First-principles data

Formula  Symmetry  Case  Functional  Surface energy [J/m2]
double perovskite Ba2NiMoO6  -  (221) surface plane  r²SCAN+U+rVV10  1.31
Al2TeSe2  Cc  (201) surface  DFT (r2SCAN)  0.32